Computed values

Calculations on KNa2Mg2H7 [I4/mmm] with r2SCAN+rVV10 yield a computed band-gap energy of 3.92 eV.